Simulation summary

[r²SCAN+SOC] (10-10)-oriented Sn2Pd6Sc surface in P-62m, 6.5 Å film (remark: doubtful: it includes the strain energy of another functional's geometry): surface energy σ = 1.19 J/m2
[SevenNet-0 (machine-learned potential)] Al4Ta7ZrC4 in Cm: incompressibility = 157 GPa
[PET-OMat-S+D3(BJ) (machine-learned potential)] TiGeTe6 in C2/m, sheet, 2 layers: cleavage energy = 0.45 J/m2
[DFT-PBEsol] B8 BaO, Br incorporated on the O sublattice (BrO), 2.78% Br: theoretical max. energy gap near EF = 2.411 eV, theoretical occupied-unoccupied gap = 0.000 eV; vs observed: undoped BaO (rocksalt, Fm-3m): band gap = 4.0 eV
[PET-OMat-S (machine-learned potential)] Mg4Zr5 in I4/mmm, (100) surface, 9.4 Å film: surface energy σ = 1.32 J/m2
[MACE-MPA-0 (machine-learned potential)] (11-20)-oriented CuNiBa2 surface in R3m, 4.3 Å film: surface energy σ = 0.40 J/m2
[DFT (r2SCAN)] AlInP2 in Cm: cell length a = 17.55 angstrom, cell parameter along the b axis = 4.018 angstrom, cell length c = 8.038 angstrom
[SevenNet-l3i5 (machine-learned potential)] BiZn2ScO6 in R3, neutral Sc-on-Zn antisite defect (ScZn) (site 1 of 2), 40-atom cell, from the pure elements: defect formation enthalpy ΔHf = -5.56 eV
[PET-MAD-S 1.6 (machine-learned potential)] TiZr4N5 in I4/m, neutral Zr monovacancy (VZr), 30-atom cell, from the pure elements: defect formation enthalpy ΔHf = 2.83 eV
[PET-OMat-S (machine-learned potential)] CrTi2Zr2N5 in R3m, neutral Zr monovacancy (VZr) (site 2 of 2), 40-atom cell, from the pure elements: defect formation enthalpy ΔHf = 2.73 eV
[HISS] rh-In2O3, Re incorporated on the In sublattice (ReIn), 1 in 16 (remark: doubtful: the moment doesn't fit the electron count, so bands are partly filled on this k-mesh): theoretical max. energy gap near EF = 1.759 eV, theoretical occupied-unoccupied gap = 0.000 eV, cell spin magnetic moment = 3 μB, maximum local spin moment = 1.864 μB; vs observed: undoped In2O3 (corundum (α), R-3c): optical gap = 3.7 eV
[r²SCAN+D3(BJ)] NbRhSe2Te2 in Pm, two-dimensional structure, 2 layers: average nearest-neighbor distance = 2.577 angstrom, geometric thickness (center to center of the outermost atoms) = 10.15 angstrom, average layer spacing d_avg = 6.499 angstrom